First-principles data

We ran SevenNet-l3i5 (machine-learned potential) on neutral magnesium on the gallium site (14-fold site) in MgRu<sub>4</sub>FeGa<sub>2</sub> (space group P4/mmm) (32-atom cell, chemical potentials of the pure elements) (remark: not the ground state) and found that its defect formation enthalpy ΔH<sub>f</sub> is 1.1 eV.
When neutral aluminum on the iron site in FeAl<sub>5</sub> (space group I4/mcm) (Al-rich case, periodic cell with 24 atoms) is calculated with DFT-r2SCAN, the defect formation enthalpy ΔH<sub>f</sub> is 0.7 eV.
When a neutral In-on-Ga antisite (site 3 of 3) in InGaSeTe (space group P3m1) (36-atom cell, from the pure elements) is calculated with PET-MAD-S 1.6+D3(BJ) (machine-learned potential), the defect formation enthalpy ΔH<sub>f</sub> is -0.3 eV.
When neutral sulfur on the selenium site (site 2 of 4) in Sn<sub>5</sub>S<sub>6</sub>Se<sub>4</sub> (space group P3m1) (45-atom cell, chemical potentials of the pure elements) is calculated with MACE-MPA-0+D3(BJ) (machine-learned potential), the defect formation enthalpy ΔH<sub>f</sub> is -0.2 eV.